First-principles data

SOGGA run on Cr2CoGe (space group F-43m, no. 216), point defect Sn_Ge, 1 in 8 (remark: doubtful) finished: N(E) within ~0.4 eV of EF = 0.951 states/eV per atom, spin polarisation of the electronic states near the Fermi level = 69.00 %, net spin magnetisation per cell = 8.318 μB, largest single-site spin moment (m_max) = 1.790 μB
MGGAC run on HfTi3W4As8 (space group Cm, no. 8) finished: N(E) within ~0.4 eV of EF = 0.386 states/eV per atom
HSE12s run on Ca2Ru2O7 (space group Fd-3m), Re substituting for Ru, 1 in 8 (remark: doubtful: the cell isn't fully relaxed) finished: N(E) within ~0.4 eV of EF = 0.024 states/eV per atom, spin polarisation of the electronic states near the Fermi level = 4.68 %, net spin magnetisation per cell = 5 μB, largest single-site spin moment (m_max) = 1.872 μB
DFT-PBEsol run on In5Te6 (space group C2/m) finished: N(E) within ~0.4 eV of EF = 0.267 states/eV per atom
r²SCAN+rVV10 run on PdNi3GeSi3 (space group R3), Pt substituting for Pd, 1 in 4 finished: N(E) within ~0.4 eV of EF = 0.366 states/eV per atom
hybrid DFT (HSE06) run on TaMoN (space group P4/nmm, no. 129), point defect Fe_Mo, 1 in 8 finished: N(E) within ~0.4 eV of EF = 0.237 states/eV per atom, spin polarisation of the electronic states near the Fermi level = 10.93 %, net spin magnetisation per cell = 2.478 μB, largest single-site spin moment (m_max) = 3.017 μB
DFT-PBEsol run on Sr2Rh3PtGa4 (space group P-4m2) finished: N(E) within ~0.4 eV of EF = 0.421 states/eV per atom
r²SCAN+SOC run on ZnIn2 (space group Fm-3m, no. 225), point defect Cd_In, 1 in 16 (remark: doubtful) finished: N(E) within ~0.4 eV of EF = 0.328 states/eV per atom
rev-vdW-DF2 run on W2ReMo2S6Se4 (space group Cm, no. 8) finished: N(E) within ~0.4 eV of EF = 0.367 states/eV per atom, enthalpy of mixing ΔH_mix from the Cm end members W2Mo3S6Se4 and W2Re3S6Se4 = 20.50 meV/atom
DFT (r2SCAN) run on Y2CrFe (space group R3m) finished: N(E) within ~0.4 eV of EF = 1.045 states/eV per atom
v2-sregTM run on Sr3Ti2RhO9 (space group P-3m1), Bi substituting for Ti, 1 in 6 finished: N(E) within ~0.4 eV of EF = 0.249 states/eV per atom, spin polarisation of the electronic states near the Fermi level = -36.95 %, net spin magnetisation per cell = 2.009 μB, largest single-site spin moment (m_max) = 0.384 μB
hybrid DFT (HSE06) run on Ti2GaC MAX phase, point defect Ru_Ti, 1 in 16 finished: N(E) within ~0.4 eV of EF = 0.321 states/eV per atom
HISS run on CaPtGe (space group Imm2), Ni substituting for Pt, 1 in 8 finished: N(E) within ~0.4 eV of EF = 0.292 states/eV per atom
rev-vdW-DF2 run on Ca2IrInN (space group P4/mmm, no. 123) finished: N(E) within ~0.4 eV of EF = 0.455 states/eV per atom
DFT-PBEsol run on Y2PdGa7 (space group P4mm, no. 99), neutral point defect Ga_i, 30-atom cell finished: N(E) within ~0.4 eV of EF = 0.361 states/eV per atom
LDA (VWN) run on YIn3N4 (space group Pm-3m), neutral Y vacancy, 32-atom cell (remark: doubtful: the average over energy may be far from the value at the Fermi level itself, and can even change the other way) finished: N(E) within ~0.4 eV of EF = 0.573 states/eV per atom